Computed values

r2SCAN+rVV10 run on W2Ru3Ir3 (P-6m2), Mo substituting for W (site 1 of 2), 1 in 6 (remark: doubtful: it includes the strain energy of another functional's geometry) finished: ΔE_sub = 0.0 eV